First-principles data

| Formula | Symmetry | System | Theory | Remark | Maximum zone-center phonon frequency (no LO-TO splitting) [cm-1] | experiment |
|---|---|---|---|---|---|---|
| HgK2SiSe4 | I-42m | - | MACE-MPA-0+D3(BJ) (machine-learned potential) | without LO-TO splitting | 381 | - |
| Hf4TiV | Amm2 | - | PET-OMat-S (machine-learned potential) | without LO-TO splitting | 193 | - |
| Al4NP2Sb | Amm2 | - | PET-OMat-S (machine-learned potential) | without LO-TO splitting | 523 | - |
| zinc chloride | - | 2D sheet, both in-plane lattice constants changed by +0.75% | PBEsol | without LO-TO splitting | 275 | - |
| Ga4Cu4SeSTe6 | Pm | - | PET-MAD-S 1.6 (machine-learned potential) | without LO-TO splitting | 258 | - |
| intermetallic Nb5MoCo4 | P4/mmm | - | SevenNet-l3i5 (machine-learned potential) | without LO-TO splitting | 230 | - |
| intermetallic RuPtPdCu | F-43m | - | MACE-MPA-0 (machine-learned potential) | without LO-TO splitting | 154 | - |
| intermetallic Ru2NiCu2Al5 | Cm | - | SevenNet-l3i5 (machine-learned potential) | without LO-TO splitting | 380 | - |
| zirconium tin tantalum nitride Zr3Sn3Ta2N2 | Fmmm | - | PET-OMAD-S (machine-learned potential) | without LO-TO splitting | 633 | - |
| Mn2Lu2O3Se2 | I4/mmm | - | PET-OMat-S (machine-learned potential) | not the ground state; without LO-TO splitting | 595 | - |
| NbTaGe | I4/mmm | - | PBEsol | without LO-TO splitting | 254 | - |
| lead tin sulfide PbSn2S3 | P-3m1 | - | PBEsol | without LO-TO splitting | 233 | - |
| Be3Cd5Se6Te2 | R3m | - | PET-MAD-S 1.6 (machine-learned potential) | without LO-TO splitting | 551 | - |
| orthorhombic BeSiN2 | Pna21 | - | PBEsol | without LO-TO splitting | 929 | - |
| Rb3CsP2Br10 | Pmm2 | - | PBEsol | without LO-TO splitting | 377 | - |
| intermetallic LuPt7 | Fm-3m | - | PET-OMAD-S (machine-learned potential) | without LO-TO splitting | 176 | - |
| intermetallic Fe6GaSn | P-6m2 | - | SevenNet-l3i5 (machine-learned potential) | without LO-TO splitting | 236 | - |
| intermetallic Ag2NiAu9 | C2/m | - | EAM (force field) | without LO-TO splitting | 153 | - |
| Pd4InSn2Sb | Pmm2 | - | PET-OMat-S (machine-learned potential) | without LO-TO splitting | 164 | - |
| intermetallic ZrPd5Ga | P4/mmm | - | PET-OMat-S (machine-learned potential) | without LO-TO splitting | 237 | - |
| Zn2Hg2S3Se | R3m | - | PET-MAD-S 1.6+D3(BJ) (machine-learned potential) | without LO-TO splitting | 326 | - |
| TiPdSi2 | Pmmm | - | PET-OMat-S (machine-learned potential) | without LO-TO splitting | 349 | - |
| Ba3CrN3 | Cmcm | - | MACE-MPA-0 (machine-learned potential) | without LO-TO splitting | 731 | - |
| trigonal selenium | - | - | r2SCAN+D3(BJ) | without LO-TO splitting | 234 | highest zone-centre phonon = 237 cm⁻¹ (trigonal, A1 mode, Raman scattering) |